| Formula | Symmetry | System | Functional | Result | measured |
|---|---|---|---|---|---|
| orthorhombic Lu2IBr5 | Fdd2 | - | DFT-r2SCAN | r2SCAN high-frequency relative permittivity 3.32 | - |
| cubic Sc2Cd2O | Fd-3m | - | r2SCAN+rVV10 | net spin moment 0.00 μB/atom | - |
| orthorhombic Cs2KCdGaSe4 | P2_12_12_1 | temperature: 300 | Boltzmann equation in PET-MAD, on a structure that the potential relaxed and DFT didn't | off-diagonal fraction κOD/κL at 300 K (phonon Boltzmann transport, MLFF) 37.78 %; 4ph share of the total scattering rate of heat-carrying phonons at 300 K (phonon BTE with an ML potential) 8.5 %; phonon mean-free-path at a normalised accumulated thermal conductivity of 0.5 at 300 K (Peierls–Boltzmann equation, ML interatomic potential) 10.7 nm; lattice thermal conductivity along the a axis at 300 K from the Boltzmann transport equation with a machine learning interatomic potential 0.34 W m⁻¹ K⁻¹; MLIP-based phonon thermal conductivity in the b direction at 300 K from Boltzmann transport theory 0.37 W m⁻¹ K⁻¹; c-axis κ_lat at 300 K from Boltzmann transport with a machine-learned force field 0.27 W m⁻¹ K⁻¹ | - |
| monoclinic Li2CuVSe2S2 | P2 | - | DFT-HSE06 | calculated band gap Eg 2.15 eV | - |
| trigonal ZnGeTeO6 | P312 | - | DFT-r2SCAN | κL along the highest-κ direction at 300 K (r2SCAN, BTE) 8.81 W m⁻¹ K⁻¹ | - |
| monoclinic Zn2Sn2Sb3P | C2 | - | r2SCAN+rVV10 | r2SCAN phonon thermal conductivity in the a direction at 300 K from Boltzmann transport theory 10.18 W m⁻¹ K⁻¹; lattice thermal cond. κ_latt ∥ b (T = 300 K, r2SCAN, Boltzmann eq.) 10.95 W m⁻¹ K⁻¹; lattice contribution to the c-axis thermal conductivity at 300 K from Boltzmann transport theory at the r2SCAN level 10.40 W m⁻¹ K⁻¹; mean free path above which phonons carry half of the heat at 300 K (Boltzmann transport, r²SCAN) 183.9 nm; κL (avg., isotopically pure, 300 K, r2SCAN-BTE) 10.83 W m⁻¹ K⁻¹; 4-phonon to total scattering rate ratio for heat-carrying modes (phonon BTE, r2SCAN, 300 K) 12.5 % | - |
| rhombohedral Li3Ti4O8 | R-3m | - | DFT-r2SCAN | volumetric mass density 3.88 g/cm3; energy relative to the most stable decomposition products 50 meV atom⁻¹; cohesive energy 6.01 eV atom⁻¹; DOS at the Fermi level 0.08 per eV per atom | - |
| orthorhombic SrTb2S4 | Pnma | - | r2SCAN+rVV10 | heat of formation -2.48 eV atom⁻¹ | - |
| orthorhombic FeNbO4 (iron(III) niobate) | P2_12_12_1 | - | r2SCAN+U | largest local moment 3.90 μ_B; μ_0M_s 0.00 T; FM stabilisation energy against the most favourable competing order -127.1 meV per magnetic atom | - |
| orthorhombic CaC7 | Cmmm | - | DFT-r2SCAN | net spin moment 0.00 μB/atom | - |
| orthorhombic Rb3Au7 | Cmmm | (0 1 0)-oriented surface | DFT-r2SCAN | E_vac − EF 3.42 eV | - |
| K2C6(CN) | P3m1 | - | DFT-r2SCAN | net spin moment 0.00 μB/atom | - |
| hexagonal TiCrOs6B16 | P-6m2 | - | DFT-r2SCAN | volumetric mass density 11.05 g/cm3; energy relative to the most stable decomposition products 45 meV atom⁻¹; cohesive energy 6.80 eV atom⁻¹; DOS at the Fermi level 0.18 per eV per atom | - |
| monoclinic Y3Se4 | C2/m | - | r2SCAN+rVV10 | average volume per atom 26.9 Å³ per atom | - |
| tetragonal HfTiNb4 | P4/mmm | - | DFT-r2SCAN | net spin moment 0.00 μB/atom | - |
| Ruddlesden-Popper barium orthostannate | I4/mmm | - | DFT-r2SCAN | volumetric mass density 6.60 g/cm3; energy relative to the most stable decomposition products -30 meV atom⁻¹; cohesive energy 5.28 eV atom⁻¹ | Ba2SnO4 (I4/mmm): density = 6.4 g/cm³ (nanostructure, experimental, nanocrystalline powder, hydrostatic in toluene) |